Calculated properties

1. merwinite (tricalcium magnesium disilicate): r2SCAN density 3.33 g/cm³, energy above competing phases 17 meV/atom, cohesive energy 6.11 eV/atom [expt.: density 3.33 g/cm³ (merwinite)]